1. B$_{2}$BeC$_{2}$ (space group Pmmn, no. 59), (010) facet, terminated by Be over B$_{4}$C$_{4}$: DFT-r2SCAN mean of the two principal surface stresses (tension positive) -0.4 N/m
2. Sc4N3 (space group R-3m), (0001) surface, ending in Sc over N: DFT-r2SCAN mean of the two principal surface stresses (tension positive) 0.8 N/m
3. GaPdY (space group Pnma, no. 62), (100) facet, terminated by Y over Ga: DFT-r2SCAN mean of the two principal surface stresses (tension positive) 0.6 N/m
4. C$_{3}$Nb$_{2}$Ti (space group C2/m, no. 12), (10$\bar{1}$) facet, terminated by C3Nb2Ti over C3Nb2Ti: DFT-r2SCAN mean of the two principal surface stresses (tension positive) 3.1 N/m
5. AgSbTe$_{2}$ (space group R$\bar{3}$m, no. 166), (0001) facet, terminated by a half layer of Ag over Te: r2SCAN+rVV10 mean of the two principal surface stresses (tension positive) -0.9 N/m
6. U2SbN2 (space group I4/mmm), (103) surface, ending in N over U2Sb: DFT-r2SCAN mean of the two principal surface stresses (tension positive) 1.9 N/m
7. Ba$_{4}$BiO$_{6}$ (space group R$\bar{3}$c, no. 167), (11$\bar{2}$0) facet, terminated by a half layer of Ba$_{2}$Bi$_{2}$ over 2 O: DFT-r2SCAN mean of the two principal surface stresses (tension positive) 1.6 N/m
8. AgPdRhO4 (space group Imma), (110) surface, ending in half a plane of Ag over 2 O: DFT-r2SCAN mean of the two principal surface stresses (tension positive) 0.1 N/m
9. Sr2CuGaO3S (space group P4/nmm), (001) surface, ending in O over Sr: DFT-r2SCAN mean of the two principal surface stresses (tension positive) 1.7 N/m
10. cubic LaO$_{3}$Ti (space group Pm$\bar{3}$m, no. 221), (310) facet, terminated by a half layer of O over LaTiO: DFT-r2SCAN mean of the two principal surface stresses (tension positive) 1.4 N/m
11. hexagonal MoSi$_{2}$, (10$\bar{1}$1) facet, terminated by a half layer of Si over Si: DFT-r2SCAN mean of the two principal surface stresses (tension positive) 2.6 N/m
12. antiperovskite Co$_{3}$InN, (110) facet, terminated by a half layer of Co over CoInN: DFT-r2SCAN mean of the two principal surface stresses (tension positive) 1.6 N/m
13. IrTm$_{3}$ (space group Pnma, no. 62), (010) facet, terminated by Tm over TmIr: DFT-r2SCAN mean of the two principal surface stresses (tension positive) 1.2 N/m
14. AlO$_{5}$Ti$_{2}$ (space group Cmcm, no. 63), (001) facet, terminated by a half layer of AlO over O: DFT-r2SCAN mean of the two principal surface stresses (tension positive) 1.1 N/m
15. ZnMoN2 (space group P63mc), (10-10) surface, ending in ZnMoN2 over ZnMoN2: DFT-r2SCAN mean of the two principal surface stresses (tension positive) 2.8 N/m
16. BaGe$_{2}$Ni$_{2}$ (space group Pnma, no. 62), (110) facet, terminated by Ge over Ba: DFT-r2SCAN mean of the two principal surface stresses (tension positive) 0.7 N/m
17. Zr2NbZn (space group P4/mmm), (101) surface, ending in half a plane of Nb over Zr: DFT-r2SCAN mean of the two principal surface stresses (tension positive) 1.0 N/m
18. ordered AgTe$_{0.5}$S$_{1.5}$ (space group Cc, no. 9), (010) facet, terminated by S over Ag and S: DFT-r2SCAN mean of the two principal surface stresses (tension positive) 0.4 N/m
19. (NH4)2PaF7 (space group P21/c), (100) surface, ending in H over half a plane of H2F2 and N: r2SCAN+rVV10 mean of the two principal surface stresses (tension positive) 0.0 N/m
20. ordered Sc$_{3.5}$Ga$_{1.5}$N (space group Cmmm, no. 65), (010) facet, terminated by Sc over Ga: DFT-r2SCAN mean of the two principal surface stresses (tension positive) 0.7 N/m
21. BaFeKO$_{3}$ (space group Cmce, no. 64), (010) facet, terminated by K over O: r2SCAN+U mean of the two principal surface stresses (tension positive) 0.9 N/m
22. Bi$_{2}$SnZn (space group I$\bar{4}$2d, no. 122), (001) facet, terminated by a half layer of Bi over ZnSn: r2SCAN+rVV10 mean of the two principal surface stresses (tension positive) 0.6 N/m
23. Pt$_{3}$Sc$_{4}$Zn (space group R$\bar{3}$m, no. 166), (0001) facet, terminated by a half layer of Zn over Sc: DFT-r2SCAN mean of the two principal surface stresses (tension positive) 2.3 N/m
24. In2IrO6 (space group P42/mnm), (101) surface, ending in InO over O: DFT-r2SCAN mean of the two principal surface stresses (tension positive) 0.0 N/m